Simulation summary

Co₄GeSi₃ in R3, no. 146, neutral point defect V_Co (next to 6 Co, 1 Ge and 6 Si), 32-atom supercell, referenced to the pure elements by MACE-MPA-0+D3(BJ) (machine-learned potential) → E_f 1.86 eV
K₂PtS₂ in Immm, no. 71, (010) surface, thickness t = 13.7 Å by LDA → average nearest-neighbor distance 2.614 Å, slab thickness between the outermost nuclei 12.91 Å, closest atom–atom distance 2.341 Å
TaTiCN in P4/mmm, neutral Ta vacancy, 32-atom cell, from the pure elements by PET-OMat-S (machine-learned potential) → E_f 2.35 eV
TiNbO4 in I-4m2, (100) surface, 3.9 Å film by WC → DOS within ~0.2 eV of EF 0.440 states/eV per atom
In3NAs2 in P3m1, (11-20) surface, 4.0 Å film by PBEsol → γ_surf 0.32 J m⁻²
PdNiGeSi in P2₁/m, no. 11 by PET-OMat-S (machine-learned potential) → shear modulus (VRH average) 48.83 GPa, isotropic Young's modulus in the Voigt–Reuss–Hill (VRH) scheme 130.6 GPa
Cu₂Al₃ in P3̄m1, no. 164 by PBE → DOS within ~0.2 eV of EF 0.248 states/eV per atom
orthorhombic cobalt ditelluride by MACE-MPA-0 (machine-learned potential) → E_f -0.22 eV/atom; vs experimental value: formation enthalpy -19.5 kcal/mol (measured at 603-723 K, corrected to 298 K with estimated heat capacity change, emf cell)